Relaxed structures from a DFT study of these cases:
- Cu on Ga's site with added H near the interface of amorphous SiO2 on amorphous InGaZnO4
- Cu on Ga's site near the interface of amorphous SiO2 on amorphous InGaZnO4

They can include metastable forms and reference structures, such as a clean host or a free molecule. Learned potentials proposed many of the starting structures, and made any amorphous part.

A periodic cell (CuGa19HIn20O150Si35Zn20, charge -1), relaxed in r2SCAN:
246
Lattice="11 0 0 0 11 0 0 0 26.3236" pbc="T T T"
O 4.798 10.284 0.011
O 7.65 9.933 0.145
Si 9.343 10.02 0.102
O 9.797 0.5 0.38
O 6.755 1.86 0.353
O 4.663 3.727 0.538
O 1.553 7.462 0.518
Zn 8.881 2.097 0.593
Zn 0.477 5.744 0.62
Ga 6.319 0.133 0.709
O 2.188 2.502 0.716
O 2.163 10.454 0.796
In 5.414 5.768 0.919
O 9.57 5.99 0.989
O 6.665 7.432 1.155
O 10.004 8.994 1.196
In 8.658 7.508 1.937
Zn 2.992 3.863 2.006
Ga 0.933 8.644 1.955
In 1.946 0.988 2.199
O 9.064 3.172 2.157
O 1.079 4.703 2.218
O 6.116 10.727 2.46
O 4.322 5.359 2.663
Zn 4.686 9.319 2.71
O 2.744 8.403 2.82
Ga 10.692 3.573 2.871
O 6.027 2.786 3.072
O 10.972 7.415 3.111
O 0.793 10.199 3.127
O 0.462 1.966 3.3
O 3.579 10.884 3.288
O 3.158 2.494 3.441
Zn 7.911 2.433 3.492
Ga 5.598 4.444 3.738
Zn 3.693 6.943 3.747
O 8.192 8.476 3.697
Zn 7.454 10.226 3.846
O 7.052 5.557 3.935
In 5.097 1.162 3.978
Zn 0.782 5.845 4.014
Ga 2.317 9.812 4.14
O 8.639 0.72 4.205
O 5.183 8.148 4.23
O 10.332 4.475 4.485
In 10.711 0.533 4.647
In 9.976 8.114 4.837
Zn 6.856 7.338 4.882
O 2.479 6.081 4.965
Ga 2.619 2.18 5.196
O 6.19 10.808 5.234
O 1.835 0.507 5.367
O 7.363 2.937 5.412
O 4.818 4.486 5.404
In 8.297 4.857 5.547
O 2.777 8.954 5.665
O 10.679 9.765 5.776
O 4.34 1.855 5.889
O 8.602 6.912 5.891
Zn 5.046 9.302 5.955
O 0.261 6.887 6.061
Zn 10.913 3.593 6.237
In 8.035 1.116 6.349
O 10.213 1.771 6.315
O 1.908 3.544 6.263
Ga 3.26 4.923 6.317
Ga 1.987 7.458 6.461
Ga 5.721 3.345 6.625
O 6.181 7.907 6.945
O 9.599 4.684 7.246
In 2.053 10.433 7.241
O 6.843 4.652 7.382
O 3.245 6.408 7.44
O 8.258 10.361 7.439
O 6.218 1.696 7.545
Ga 10.07 6.528 7.499
O 4.26 10.125 7.589
Ga 4.528 0.944 7.681
Zn 10.154 9.688 7.675
O 4.055 3.838 7.859
Ga 7.551 8.705 7.908
O 1.502 8.539 7.987
O 2.755 1.283 8.118
Zn 5.129 6.846 8.225
O 9.262 8.017 8.292
Zn 10.461 1.617 8.36
O 8.571 2.133 8.429
Ga 2.42 3.022 8.511
O 0.4 10.925 8.489
Ga 8.061 3.977 8.617
O 0.419 6.072 8.765
O 0.607 3.197 8.901
Ga 6.911 1.43 9.322
In 2.084 7.15 9.457
O 5.056 0.784 9.642
O 4.096 7.862 9.585
O 6.867 9.063 9.608
Zn 4.914 4.104 9.695
Ga 10.729 4.654 9.717
In 4.819 9.719 9.846
O 6.682 3.23 9.885
O 8.937 4.985 9.861
O 5.708 5.906 9.969
Zn 1.005 10.019 10.214
O 3.215 3.178 10.276
H 8.956 6.928 10.738
O 7.591 0.649 10.839
O 3.013 5.846 10.794
In 8.439 9.698 10.86
O 2.927 10.358 10.896
O 10.304 10.635 10.87
In 3.425 1.341 11.208
Cu 6.989 5.42 11.226
Ga 4.566 6.751 11.246
O 1.331 8.281 11.156
O 9.229 7.591 11.4
O 9.598 2.616 11.464
Zn 2.159 4.275 11.534
O 0.337 5.038 11.451
In 7.534 2.55 11.84
Ga 10.581 1.137 11.922
O 1.323 1.795 11.986
O 4.771 8.507 12.063
O 5.435 2.22 12.196
In 0.234 6.991 12.404
Zn 9.99 4.128 12.617
O 7.581 4.492 12.716
In 2.731 9.065 12.762
O 7.584 9.459 12.773
O 4.538 5.755 13.1
Zn 8.493 7.768 13.335
O 9.932 0.151 13.448
O 3.499 1.075 13.372
O 2.403 4.252 13.487
O 2.162 6.964 13.459
Ga 5.799 9.15 13.53
Si 5.063 1.483 13.623
O 5.922 0.091 13.742
Zn 7.917 0.154 13.724
O 9.917 5.787 13.711
O 10.31 8.454 13.662
O 1.33 10.163 13.801
Si 3.084 5.689 13.902
O 8.121 2.058 14.048
In 1.776 2.231 14.028
In 5.963 4.363 14.031
O 10.705 2.857 14.061
Si 10.789 9.923 14.142
O 6.785 7.72 14.376
O 4.116 9.177 14.557
O 5.256 2.592 14.754
Si 9.373 2.59 14.958
Si 9.656 5.52 15.3
O 8.973 4.066 15.538
O 3.399 5.7 15.497
O 6.304 5.428 15.688
Si 7.019 6.834 15.74
O 10.323 10.045 15.711
O 8.649 6.678 15.828
O 2.015 2.174 16.015
O 0.056 5.602 16.102
Si 4.008 9.747 16.087
O 9.712 1.588 16.19
O 5.349 10.61 16.336
O 2.716 10.653 16.405
O 7.874 10.797 16.505
Si 9.481 0.049 16.644
O 4.43 3.797 17.041
Si 3.594 5.159 17.009
O 6.503 7.658 17.024
Si 2.43 1.101 17.11
O 4.043 8.565 17.186
Si 6.493 0.209 17.274
O 6.305 1.812 17.399
O 2.107 4.936 17.642
Si 0.593 5.496 17.612
Si 4.961 2.572 17.922
Si 5.139 7.612 17.894
O 3.76 1.491 17.978
O 4.419 6.177 17.97
O 1.264 0.958 18.224
O 0.593 6.996 18.246
O 9.913 10.797 18.174
O 10.592 4.562 18.491
O 6.433 10.585 18.773
Si 10.912 0.729 19.043
O 10.065 2.087 19.297
O 5.358 3.124 19.4
O 5.649 8.129 19.356
O 2.606 8.123 19.62
Si 1.161 7.388 19.695
Si 10.344 3.596 19.761
Si 5.833 9.646 19.936
O 3.124 3.999 20.439
O 4.316 10.012 20.402
O 0.267 0.038 20.453
O 0.155 8.4 20.46
O 1.349 6.035 20.551
O 0.66 3.525 20.683
Si 4.708 3.859 20.663
O 9.123 4.137 20.703
O 5.246 5.378 20.858
Si 3.318 8.84 20.896
Si 1.781 4.585 21.088
Si 0.583 9.721 21.314
O 6.723 9.772 21.27
O 2.144 9.572 21.73
O 4.043 7.672 21.774
O 4.992 3.003 22.003
Si 5.011 6.412 22.079
Si 8.839 3.944 22.285
O 6.486 6.943 22.42
O 7.57 2.983 22.51
O 1.928 4.734 22.683
O 10.789 9.807 22.695
O 8.899 8.001 22.841
Si 6.737 10.338 22.808
O 6.068 0.812 22.89
Si 6.126 2.413 22.986
O 10.181 3.408 23.002
O 8.529 5.372 23.046
Si 7.849 6.852 23.238
O 8.313 10.563 23.157
O 4.383 5.557 23.332
Si 9.427 9.432 23.427
O 6.059 9.322 23.84
Si 2.929 5.059 23.896
O 5.802 2.902 24.495
Si 10.596 3.408 24.578
O 2.372 6.346 24.719
O 0.771 2.324 24.805
O 2.982 3.69 24.77
O 7.579 6.897 24.842
O 9.732 9.338 25
O 3.038 0.921 25.1
O 2.851 9.074 25.075
O 10.933 4.896 25.179
O 9.161 3.13 25.319
Si 2.279 2.357 25.425
In 8.728 5.23 25.636
Si 2.759 7.568 25.717
In 6.191 8.431 25.658
Si 3.193 10.473 25.88
Si 5.975 3.19 26.079
O 4.312 7.262 26.196
O 6.907 4.524 26.319

A periodic cell (CuGa19HIn20O150Si35Zn20, net moment 1 μB), relaxed in r2SCAN:
246
Lattice="11 0 0 0 11 0 0 0 26.3236" pbc="T T T"
Si 9.325 10.091 0.1
O 4.756 10.303 0.07
O 7.632 9.979 0.167
O 9.767 0.564 0.434
O 6.73 1.906 0.4
O 1.555 7.487 0.51
Zn 8.847 2.162 0.623
O 4.649 3.765 0.566
Zn 0.463 5.791 0.583
Ga 6.293 0.171 0.721
O 2.175 2.522 0.722
O 2.099 10.444 0.802
In 5.419 5.808 0.929
O 9.558 6.035 0.987
O 6.661 7.478 1.157
O 10.011 9.05 1.169
In 8.655 7.579 1.91
Ga 0.929 8.735 1.895
Zn 3.011 3.894 1.978
In 1.908 1.023 2.189
O 9.05 3.253 2.192
O 1.077 4.751 2.196
O 6.08 10.805 2.484
O 4.319 5.418 2.68
Zn 4.642 9.396 2.674
O 2.72 8.471 2.814
Ga 10.699 3.634 2.864
O 10.968 7.491 3.082
O 0.747 10.261 3.136
O 6.017 2.864 3.157
O 0.457 2.031 3.308
O 3.531 10.949 3.299
O 3.155 2.554 3.444
Zn 7.875 2.512 3.499
Zn 3.679 7.013 3.728
O 8.186 8.568 3.675
Ga 5.578 4.53 3.786
O 7.038 5.649 3.914
Zn 0.812 5.927 3.911
Zn 7.43 10.312 3.853
In 5.049 1.227 4
Ga 2.272 9.861 4.131
O 8.579 0.845 4.241
O 5.152 8.238 4.217
O 10.376 4.551 4.498
In 10.669 0.626 4.649
Zn 6.856 7.434 4.846
In 9.989 8.199 4.797
O 2.441 6.155 4.936
Ga 2.583 2.228 5.179
O 6.178 10.906 5.258
O 1.781 0.575 5.386
In 8.415 4.961 5.395
O 4.797 4.593 5.455
O 7.32 3.162 5.562
O 2.689 9.034 5.682
O 10.56 9.872 5.774
O 4.283 1.907 5.925
O 8.626 6.978 5.853
Zn 5.05 9.358 5.926
O 0.246 7.022 6.099
O 10.157 1.875 6.301
O 1.879 3.588 6.255
Zn 10.885 3.679 6.325
Ga 3.176 4.979 6.268
In 7.973 1.246 6.363
Ga 1.963 7.54 6.492
Ga 5.668 3.489 6.724
O 6.218 7.96 6.863
In 2.038 10.506 7.244
O 9.473 4.789 7.287
O 3.215 6.452 7.395
Ga 10.039 6.633 7.497
O 8.131 10.506 7.523
O 6.176 1.819 7.588
O 4.266 10.133 7.564
Ga 4.553 0.95 7.69
O 6.561 4.908 7.682
Zn 10.026 9.862 7.652
O 4.009 3.931 7.91
Ga 7.519 8.778 7.894
Zn 5.311 6.59 7.999
O 1.629 8.617 8.141
O 2.792 1.281 8.229
Zn 10.417 1.682 8.338
O 9.248 8.133 8.265
O 8.545 2.231 8.419
O 0.359 10.998 8.439
Ga 2.438 3.05 8.5
Ga 7.956 4.051 8.662
O 0.424 6.141 8.731
O 0.61 3.254 8.785
Ga 6.933 1.383 9.357
In 2.26 7.034 9.407
O 4.428 7.553 9.502
O 6.878 9.004 9.614
O 5.11 0.668 9.659
Ga 10.794 4.694 9.659
In 4.816 9.559 9.748
Zn 4.92 4.069 9.807
O 6.691 3.189 9.906
O 8.981 4.934 9.923
Zn 0.982 9.734 10.007
O 3.222 3.083 10.285
O 5.935 5.616 10.652
O 3.175 5.703 10.696
O 2.911 10.149 10.718
O 7.726 0.623 10.838
O 10.353 10.384 10.822
In 8.446 9.548 10.879
In 3.244 1.149 10.977
O 1.408 8.107 11.126
O 9.75 2.524 11.437
O 0.482 4.989 11.352
H 6.414 5.101 11.362
Ga 4.607 6.679 11.37
Cu 8.413 5.839 11.524
Zn 2.3 4.234 11.562
O 9.184 7.493 11.603
Ga 10.59 0.923 11.814
In 7.705 2.593 11.796
O 1.303 1.631 11.926
O 4.74 8.457 12.048
O 5.664 2.412 12.334
In 0.214 6.944 12.384
O 7.438 4.569 12.498
Zn 10.543 3.848 12.626
In 2.704 8.986 12.744
O 7.575 9.441 12.793
O 3.586 1.02 13.082
O 4.495 5.67 13.133
O 9.928 0.046 13.388
Si 5.092 1.465 13.548
O 2.367 4.156 13.503
O 2.157 6.881 13.451
Ga 5.766 9.148 13.517
O 10.129 5.54 13.622
Zn 8.561 7.933 13.559
O 5.932 0.074 13.676
Zn 7.913 0.177 13.653
O 10.447 8.393 13.786
O 1.374 10.223 13.776
In 5.898 4.172 13.926
Si 3.047 5.601 13.942
In 1.87 1.982 13.978
O 8.183 2.069 14.004
O 10.823 2.672 14.139
Si 10.844 9.915 14.168
O 6.681 7.724 14.38
O 4.081 9.181 14.516
O 5.074 2.473 14.788
Si 9.425 2.536 14.965
Si 9.727 5.448 15.194
O 9.041 4.022 15.503
O 6.349 5.281 15.532
O 3.366 5.631 15.528
O 8.651 6.646 15.483
Si 6.994 6.713 15.627
O 10.379 10.082 15.726
O 2.093 2.011 15.957
O 0.041 5.627 16.107
Si 4.037 9.67 16.081
O 9.67 1.571 16.235
O 5.364 10.565 16.291
O 2.725 10.508 16.488
O 7.882 10.743 16.489
Si 9.478 0.026 16.671
Si 3.561 5.094 17.044
O 6.603 7.399 17.033
Si 2.451 0.994 17.123
O 4.386 3.727 17.067
O 4.173 8.439 17.106
Si 6.495 0.166 17.25
O 6.297 1.767 17.392
Si 0.558 5.486 17.623
O 2.067 4.908 17.668
Si 4.947 2.506 17.936
Si 5.223 7.486 17.879
O 3.768 1.401 18
O 4.424 6.093 17.994
O 1.245 0.932 18.199
O 9.898 10.77 18.201
O 0.549 6.984 18.253
O 10.552 4.547 18.486
O 6.443 10.53 18.74
Si 10.91 0.714 19.05
O 10.064 2.072 19.302
O 5.711 8.067 19.323
O 5.338 3.066 19.415
O 2.582 8.097 19.586
Si 1.129 7.382 19.695
Si 10.328 3.583 19.765
Si 5.844 9.592 19.903
O 4.317 9.952 20.333
O 3.122 4.036 20.43
O 0.29 0.043 20.461
O 0.14 8.409 20.46
O 1.311 6.039 20.566
O 0.653 3.525 20.68
Si 4.7 3.841 20.663
O 9.106 4.122 20.708
O 5.291 5.342 20.863
Si 3.313 8.804 20.856
Si 1.769 4.59 21.086
Si 0.595 9.719 21.316
O 6.702 9.754 21.257
O 4.04 7.633 21.728
O 2.16 9.546 21.711
O 4.947 2.998 22.021
Si 5.021 6.392 22.063
Si 8.815 3.957 22.291
O 6.479 6.959 22.424
O 7.53 3.022 22.535
O 1.921 4.727 22.684
O 10.809 9.814 22.702
Si 6.732 10.351 22.78
O 6.058 0.821 22.869
O 8.899 8.027 22.853
Si 6.095 2.42 22.994
O 10.153 3.411 23.014
O 8.53 5.397 23.048
O 8.313 10.592 23.099
Si 7.847 6.876 23.234
O 4.383 5.552 23.324
Si 9.425 9.47 23.41
O 6.066 9.358 23.845
Si 2.929 5.06 23.887
O 5.765 2.881 24.516
Si 10.575 3.43 24.584
O 2.377 6.347 24.72
O 0.747 2.344 24.821
O 2.976 3.696 24.777
O 7.574 6.927 24.842
O 9.706 9.431 24.992
O 3.005 0.926 25.125
O 2.845 9.087 25.075
O 10.916 4.923 25.172
O 9.144 3.165 25.341
Si 2.258 2.372 25.427
In 8.714 5.266 25.632
In 6.19 8.458 25.649
Si 2.761 7.576 25.707
Si 3.158 10.477 25.896
Si 5.949 3.219 26.086
O 4.314 7.284 26.195
O 6.883 4.556 26.305

A periodic cell (CuGa19HIn20O150Si35Zn20, charge +1), relaxed in r2SCAN:
246
Lattice="11 0 0 0 11 0 0 0 26.3236" pbc="T T T"
O 6.886 4.551 0.004
Si 9.332 10.099 0.114
O 4.746 10.291 0.089
O 7.638 9.975 0.19
O 6.726 1.903 0.41
O 9.772 0.564 0.494
O 1.557 7.475 0.516
Zn 8.849 2.168 0.607
O 4.645 3.762 0.57
Zn 0.458 5.783 0.578
Ga 6.29 0.165 0.723
O 2.152 2.514 0.717
O 2.091 10.423 0.809
In 5.41 5.807 0.925
O 9.552 6.031 0.983
O 6.634 7.49 1.164
O 10.023 9.038 1.164
In 8.636 7.584 1.872
Ga 0.926 8.73 1.883
Zn 3.017 3.881 1.956
In 1.889 1.011 2.179
O 9.079 3.248 2.191
O 1.085 4.748 2.205
O 6.061 10.806 2.492
O 4.321 5.418 2.692
Zn 4.617 9.392 2.652
O 2.725 8.46 2.824
Ga 10.715 3.631 2.88
O 10.994 7.482 3.094
O 0.731 10.251 3.141
O 6.03 2.861 3.184
O 3.512 10.94 3.315
O 0.492 2.043 3.368
O 3.163 2.548 3.426
Zn 7.884 2.52 3.476
O 8.192 8.579 3.642
Zn 3.679 7.005 3.741
Ga 5.579 4.528 3.79
Zn 7.44 10.321 3.826
O 7.046 5.639 3.904
Zn 0.84 5.918 3.901
In 5.041 1.22 3.988
Ga 2.256 9.845 4.134
O 8.565 0.864 4.239
O 5.149 8.251 4.234
O 10.391 4.544 4.527
In 10.641 0.619 4.653
Zn 6.865 7.44 4.779
In 9.988 8.181 4.783
O 2.447 6.142 4.975
Ga 2.533 2.195 5.132
O 6.219 10.928 5.278
O 1.73 0.546 5.394
In 8.439 4.985 5.386
O 4.813 4.591 5.472
O 7.328 3.198 5.622
O 2.646 9.021 5.698
O 8.59 7.009 5.839
O 10.455 9.875 5.78
O 4.226 1.85 5.886
Zn 5.082 9.37 5.916
O 0.247 7.042 6.135
O 10.096 1.842 6.339
O 1.858 3.546 6.26
Ga 3.174 4.929 6.274
In 7.922 1.224 6.363
Zn 10.849 3.641 6.361
Ga 1.98 7.512 6.521
Ga 5.715 3.54 6.751
O 6.211 7.973 6.891
In 1.993 10.475 7.241
O 9.459 4.824 7.317
O 3.245 6.414 7.42
Ga 10.106 6.619 7.548
O 4.277 10.129 7.546
Ga 4.512 0.96 7.608
O 6.127 1.847 7.592
O 8.056 10.499 7.641
Zn 9.979 9.876 7.653
O 6.53 4.951 7.776
O 3.975 3.874 7.875
Ga 7.566 8.719 7.853
Zn 5.297 6.584 7.958
O 2.764 1.224 8.216
O 1.701 8.582 8.202
O 9.274 8.109 8.284
Zn 10.342 1.653 8.374
Ga 2.378 2.991 8.427
O 8.48 2.269 8.465
O 0.319 10.969 8.455
O 0.56 3.218 8.742
Ga 7.977 4.115 8.726
O 0.516 6.091 8.752
Ga 6.868 1.448 9.354
In 2.389 6.933 9.439
O 4.491 7.582 9.506
O 5.086 0.659 9.664
Ga 10.817 4.659 9.677
O 6.929 8.845 9.701
In 4.706 9.6 9.695
Zn 4.831 4.027 9.78
O 6.61 3.288 9.944
O 9.037 4.881 10.028
Zn 0.976 9.627 9.967
H 6.811 7.901 10.138
O 3.127 3.023 10.228
O 3.659 5.522 10.605
O 2.849 10.126 10.713
O 7.696 0.637 10.792
O 6.589 6.597 10.847
O 10.417 10.345 10.884
In 3.171 1.123 10.97
In 8.483 9.646 10.984
O 1.471 7.984 11.091
O 0.626 4.972 11.333
O 9.765 2.484 11.437
Zn 2.447 4.264 11.549
Ga 4.863 6.712 11.475
O 9.104 7.469 11.586
Cu 8.09 5.957 11.65
In 7.725 2.602 11.788
Ga 10.626 0.906 11.866
O 1.308 1.644 11.977
O 4.728 8.525 12.069
O 5.699 2.413 12.359
In 0.21 6.907 12.353
O 7.451 4.562 12.544
Zn 10.62 3.82 12.57
In 2.712 8.962 12.762
O 7.592 9.482 12.863
O 3.596 1.004 13.055
O 4.568 5.721 13.15
O 9.917 0.042 13.416
O 2.183 6.864 13.425
Si 5.087 1.462 13.547
O 2.474 4.163 13.483
O 10.126 5.516 13.563
Zn 8.538 7.925 13.579
Ga 5.754 9.178 13.554
O 5.938 0.089 13.724
O 10.443 8.379 13.715
Zn 7.908 0.192 13.833
O 1.368 10.19 13.761
In 5.891 4.149 13.945
Si 3.103 5.623 13.947
In 1.925 2.017 14.007
O 8.208 2.107 13.997
O 10.863 2.699 14.125
Si 10.84 9.889 14.16
O 6.641 7.717 14.376
O 4.071 9.184 14.542
O 5.011 2.473 14.784
Si 9.467 2.556 14.953
Si 9.745 5.458 15.155
O 8.651 6.656 15.406
O 9.078 4.035 15.503
O 6.382 5.257 15.535
O 3.415 5.649 15.526
Si 6.991 6.705 15.615
O 10.361 10.026 15.716
O 2.084 2.008 15.982
O 0.051 5.671 16.07
Si 4.037 9.668 16.11
O 9.722 1.554 16.191
O 5.367 10.563 16.304
O 7.884 10.784 16.425
O 2.725 10.506 16.512
Si 9.492 0.02 16.649
O 6.623 7.386 17.027
O 4.383 3.725 17.068
Si 3.577 5.102 17.051
O 4.194 8.433 17.123
Si 6.505 0.175 17.246
Si 2.451 0.991 17.151
O 6.295 1.773 17.39
O 2.068 4.933 17.635
Si 0.558 5.512 17.598
Si 4.948 2.512 17.949
Si 5.25 7.481 17.891
O 3.77 1.404 18.017
O 4.448 6.088 18.002
O 1.241 0.922 18.219
O 0.553 7.004 18.237
O 9.884 10.781 18.184
O 10.552 4.564 18.45
O 6.497 10.519 18.726
Si 10.888 0.727 19.051
O 10.05 2.094 19.268
O 5.754 8.065 19.324
O 5.347 3.08 19.419
O 2.592 8.101 19.572
Si 10.326 3.604 19.738
Si 1.137 7.393 19.683
Si 5.874 9.595 19.895
O 4.339 9.956 20.291
O 3.125 4.046 20.417
O 0.151 8.422 20.447
O 0.234 0.057 20.469
O 1.312 6.046 20.55
O 0.654 3.534 20.645
Si 4.703 3.857 20.665
O 9.113 4.149 20.691
Si 3.322 8.824 20.833
O 5.289 5.36 20.864
Si 1.768 4.595 21.07
Si 0.595 9.733 21.307
O 6.711 9.767 21.258
O 4.044 7.66 21.721
O 2.171 9.59 21.67
O 4.944 3.015 22.025
Si 5.014 6.411 22.063
Si 8.818 3.978 22.274
O 6.471 6.973 22.44
O 7.53 3.047 22.518
O 1.914 4.722 22.671
O 10.831 9.8 22.709
Si 6.749 10.372 22.779
O 6.071 0.84 22.865
O 8.896 8.043 22.871
Si 6.101 2.438 22.988
O 10.153 3.424 22.998
O 8.534 5.412 23.046
O 8.332 10.612 23.088
Si 7.845 6.888 23.239
O 4.367 5.567 23.318
Si 9.437 9.487 23.411
Si 2.917 5.055 23.878
O 6.084 9.387 23.854
O 5.778 2.894 24.517
Si 10.569 3.423 24.568
O 2.359 6.335 24.721
O 0.737 2.333 24.808
O 2.967 3.689 24.771
O 7.571 6.927 24.851
O 9.712 9.469 24.996
O 2.997 0.915 25.135
O 2.838 9.078 25.076
O 10.909 4.91 25.176
O 9.133 3.154 25.321
Si 2.246 2.364 25.418
In 8.711 5.258 25.62
In 6.183 8.457 25.64
Si 2.754 7.564 25.701
Si 3.15 10.466 25.898
Si 5.95 3.218 26.089
O 4.308 7.274 26.184

A periodic cell (CuGa19HIn20O150Si35Zn20, charge +2, net moment 1 μB), relaxed in r2SCAN:
246
Lattice="11 0 0 0 11 0 0 0 26.3236" pbc="T T T"
O 6.893 4.548 0.002
Si 9.351 10.104 0.107
O 4.738 10.278 0.132
O 7.656 9.978 0.185
O 6.738 1.9 0.424
O 9.796 0.557 0.532
O 1.57 7.463 0.522
Zn 8.866 2.158 0.578
O 4.657 3.753 0.585
Zn 0.466 5.78 0.574
Ga 6.299 0.158 0.725
O 2.141 2.506 0.726
O 2.073 10.402 0.818
In 5.423 5.805 0.928
O 9.562 6.017 0.998
O 10.037 9.026 1.145
O 6.644 7.491 1.168
Zn 3.028 3.877 1.944
In 8.648 7.586 1.865
Ga 0.93 8.741 1.865
In 1.87 1.004 2.176
O 9.115 3.234 2.172
O 1.096 4.748 2.212
O 6.06 10.819 2.501
Zn 4.604 9.406 2.63
O 4.325 5.424 2.695
O 2.72 8.467 2.828
Ga 10.733 3.631 2.887
O 10.992 7.495 3.092
O 6.045 2.869 3.21
O 0.718 10.261 3.15
O 3.497 10.948 3.32
O 0.53 2.064 3.428
Zn 7.889 2.486 3.396
O 3.184 2.559 3.423
O 8.188 8.579 3.645
Zn 3.681 7.012 3.732
Ga 5.574 4.536 3.797
Zn 7.428 10.32 3.832
O 7.043 5.645 3.902
Zn 0.84 5.931 3.881
In 5.026 1.232 3.982
Ga 2.246 9.843 4.133
O 8.552 0.873 4.237
O 5.146 8.267 4.231
O 10.389 4.544 4.536
In 10.625 0.623 4.666
Zn 6.86 7.444 4.772
In 9.982 8.188 4.776
O 2.437 6.158 4.971
Ga 2.495 2.204 5.102
O 6.209 10.948 5.291
O 1.712 0.554 5.414
In 8.437 4.971 5.357
O 4.808 4.622 5.48
O 7.296 3.223 5.688
O 2.636 9.031 5.705
O 8.596 6.992 5.847
O 10.416 9.882 5.79
O 4.197 1.866 5.882
Zn 5.066 9.377 5.909
O 0.23 7.048 6.133
O 1.837 3.547 6.262
Ga 3.154 4.939 6.261
In 7.878 1.232 6.356
O 10.05 1.85 6.353
Zn 10.825 3.644 6.369
Ga 1.96 7.518 6.509
Ga 5.687 3.554 6.76
O 6.2 7.986 6.896
In 1.973 10.483 7.245
O 9.405 4.823 7.343
O 3.218 6.421 7.422
Ga 10.046 6.638 7.516
O 4.27 10.145 7.55
Ga 4.484 0.975 7.57
O 6.09 1.86 7.629
Zn 9.953 9.891 7.661
O 8.027 10.538 7.68
O 3.94 3.879 7.856
O 6.448 4.94 7.874
Ga 7.533 8.755 7.87
Zn 5.261 6.614 7.955
O 1.674 8.594 8.202
O 2.756 1.223 8.258
O 9.236 8.127 8.289
Zn 10.306 1.658 8.373
Ga 2.346 3.002 8.395
O 8.447 2.281 8.518
O 0.3 10.986 8.457
O 0.527 3.231 8.725
Ga 7.95 4.117 8.717
O 0.46 6.118 8.745
Ga 6.834 1.451 9.385
In 2.347 6.937 9.424
O 4.451 7.604 9.508
O 5.07 0.663 9.727
Zn 4.814 4.065 9.718
Ga 10.8 4.675 9.664
O 6.895 8.874 9.714
In 4.685 9.616 9.69
O 6.569 3.273 10.02
O 9.006 4.884 10.043
Zn 0.942 9.61 9.952
O 3.106 3.045 10.206
H 6.773 7.909 10.15
O 3.636 5.536 10.58
O 2.816 10.112 10.706
O 6.564 6.645 10.812
O 7.66 0.67 10.865
In 3.108 1.118 10.864
O 10.374 10.341 10.852
In 8.447 9.649 10.993
O 1.458 7.984 11.095
O 0.616 4.98 11.315
O 9.804 2.506 11.423
Ga 4.83 6.745 11.418
Zn 2.443 4.275 11.529
Cu 8.12 5.961 11.511
O 9.112 7.492 11.577
Ga 10.604 0.893 11.827
In 7.783 2.633 11.789
O 1.291 1.612 11.939
O 4.716 8.536 12.076
In 0.217 6.904 12.359
O 5.721 2.525 12.518
O 7.527 4.59 12.519
Zn 10.652 3.83 12.585
In 2.7 8.968 12.753
O 7.578 9.47 12.89
O 3.599 1.014 12.982
O 4.56 5.731 13.115
O 9.917 0.043 13.394
O 2.187 6.861 13.43
Si 5.055 1.405 13.531
O 2.468 4.15 13.46
O 10.179 5.512 13.584
Zn 8.55 7.911 13.582
Ga 5.747 9.138 13.569
O 5.931 0.087 13.738
O 10.453 8.389 13.704
Zn 7.92 0.183 13.834
O 1.372 10.221 13.768
In 5.965 4.3 13.878
Si 3.099 5.607 13.931
In 1.876 1.956 13.951
O 8.21 2.102 13.984
O 10.866 2.684 14.135
Si 10.841 9.899 14.152
O 6.645 7.682 14.39
O 4.068 9.183 14.549
O 5.029 2.551 14.701
Si 9.46 2.552 14.953
Si 9.778 5.452 15.165
O 8.68 6.654 15.403
O 9.081 4.035 15.489
O 3.454 5.607 15.503
O 6.413 5.242 15.563
Si 7.026 6.699 15.643
O 10.354 10.033 15.702
O 2.332 1.951 15.88
O 0.076 5.646 16.086
Si 4.04 9.629 16.131
O 9.702 1.549 16.188
O 5.355 10.555 16.308
O 7.878 10.763 16.427
O 2.727 10.446 16.574
Si 9.486 0.013 16.651
O 4.418 3.674 17.028
Si 3.608 5.062 17.031
Si 2.493 0.968 17.134
O 6.664 7.363 17.057
O 4.229 8.381 17.116
Si 6.503 0.144 17.26
O 6.287 1.745 17.387
O 2.102 4.889 17.615
Si 0.594 5.483 17.611
Si 5.276 7.44 17.91
Si 4.957 2.491 17.978
O 4.489 6.035 17.987
O 1.192 1.02 18.081
O 3.771 1.388 18.056
O 0.598 6.975 18.241
O 9.896 10.777 18.179
O 10.586 4.535 18.457
O 6.493 10.487 18.733
Si 10.913 0.741 19.014
O 10.051 2.08 19.289
O 5.76 8.034 19.342
O 5.355 3.092 19.424
O 2.615 8.061 19.598
Si 1.149 7.374 19.698
Si 10.343 3.59 19.755
Si 5.876 9.567 19.914
O 4.341 9.929 20.302
O 0.371 0.052 20.386
O 3.139 4.068 20.412
O 0.161 8.423 20.431
O 1.29 6.03 20.576
O 0.675 3.509 20.655
Si 4.712 3.868 20.678
O 9.128 4.148 20.695
O 5.316 5.361 20.882
Si 3.334 8.796 20.86
Si 1.776 4.584 21.085
Si 0.619 9.737 21.28
O 6.715 9.75 21.272
O 2.177 9.552 21.697
O 4.063 7.645 21.754
O 4.943 3.017 22.031
Si 5.039 6.401 22.092
Si 8.827 3.981 22.277
O 7.53 3.061 22.524
O 6.491 6.976 22.467
O 10.803 9.869 22.645
O 1.938 4.7 22.683
O 6.064 0.843 22.848
Si 6.738 10.373 22.789
O 8.917 8.06 22.877
Si 6.104 2.439 22.991
O 10.164 3.42 22.993
O 8.56 5.42 23.048
O 8.315 10.623 23.107
Si 7.877 6.896 23.248
O 4.391 5.548 23.341
Si 9.445 9.516 23.398
Si 2.937 5.038 23.892
O 6.062 9.402 23.871
O 5.784 2.878 24.526
Si 10.579 3.418 24.563
O 2.373 6.32 24.728
O 0.742 2.324 24.808
O 2.979 3.674 24.789
O 7.608 6.937 24.862
O 9.754 9.513 24.979
O 2.846 9.066 25.085
O 2.998 0.901 25.157
O 10.918 4.901 25.18
O 9.136 3.151 25.306
Si 2.246 2.352 25.425
In 8.724 5.253 25.626
In 6.196 8.448 25.64
Si 2.766 7.55 25.705
Si 3.148 10.45 25.913
Si 5.959 3.212 26.095
O 4.322 7.267 26.188
